DFT results

hexagonal Hf6CoGa2 in P-62m, under 8 GPa | DFT-PBEsol | reflectance at 589 nm 51.68 % | refractive index at 589 nm 3.493 | extinction coefficient at 589 nm 2.955 | refractive index at 193 nm 1.532 | extinction coefficient at 193 nm 2.234